Within r2SCAN, CaMgAu in P4/nmm is found to have an optical reflectivity R at 450 nm of 71 %, an optical reflectivity R at 550 nm of 69 %, an optical reflectivity R at 633 nm of 69 % and an optical reflectivity R at 650 nm of 68 %.
L10 AgAu was studied in r2SCAN, where its optical reflectivity R at 450 nm equals 39 %, its optical reflectivity R at 550 nm equals 89 %, its optical reflectivity R at 633 nm equals 93 % and its optical reflectivity R at 650 nm equals 93 %.
Within r2SCAN, Y$_{2}$CuAl in Amm2 is found to have an optical reflectivity R at 450 nm of 36 %, an optical reflectivity R at 550 nm of 56 %, an optical reflectivity R at 633 nm of 61 % and an optical reflectivity R at 650 nm of 61 %.
Within r2SCAN, Sr$_{3}$Zn$_{4}$Ga$_{2}$ in C2/m is found to have an optical reflectivity R at 450 nm of 33 %, an optical reflectivity R at 550 nm of 60 %, an optical reflectivity R at 633 nm of 71 % and an optical reflectivity R at 650 nm of 72 %.
Within r2SCAN, La2Pd6GaSi in Pmmn is found to have an optical reflectivity R at 450 nm of 46 %, an optical reflectivity R at 550 nm of 52 %, an optical reflectivity R at 633 nm of 58 % and an optical reflectivity R at 650 nm of 58 %.
Within r2SCAN, Nb6PdAu in Pm-3 is found to have an optical reflectivity R at 450 nm of 66 %, an optical reflectivity R at 550 nm of 66 %, an optical reflectivity R at 633 nm of 65 % and an optical reflectivity R at 650 nm of 65 %.
Nb$_{4}$PtC$_{2}$ in Cmcm was studied in r2SCAN, where its optical reflectivity R at 450 nm equals 49 %, its optical reflectivity R at 550 nm equals 52 %, its optical reflectivity R at 633 nm equals 58 % and its optical reflectivity R at 650 nm equals 58 %.
Ba$_{2}$TbReO$_{6}$ in Fm$\bar{3}$m was studied in r2SCAN, where its optical reflectivity R at 450 nm equals 14 %, its optical reflectivity R at 550 nm equals 10 %, its optical reflectivity R at 633 nm equals 6 % and its optical reflectivity R at 650 nm equals 5 %.
Within r2SCAN, NiZn2 in Pnma is found to have an optical reflectivity R at 450 nm of 44 %, an optical reflectivity R at 550 nm of 53 %, an optical reflectivity R at 633 nm of 62 % and an optical reflectivity R at 650 nm of 63 %.
Fe$_{2}$Rh in I4/mmm was studied in r2SCAN, where its optical reflectivity R at 450 nm equals 56 %, its optical reflectivity R at 550 nm equals 56 %, its optical reflectivity R at 633 nm equals 57 % and its optical reflectivity R at 650 nm equals 57 %.
Ca$_{2}$Pd$_{2}$Si in C2/c was studied in r2SCAN, where its optical reflectivity R at 450 nm equals 52 %, its optical reflectivity R at 550 nm equals 60 %, its optical reflectivity R at 633 nm equals 61 % and its optical reflectivity R at 650 nm equals 61 %.
Within r2SCAN, Ba$_{2}$PdAu$_{3}$Ge$_{4}$ in P$\bar{4}$m2 is found to have an optical reflectivity R at 450 nm of 41 %, an optical reflectivity R at 550 nm of 53 %, an optical reflectivity R at 633 nm of 53 % and an optical reflectivity R at 650 nm of 54 %.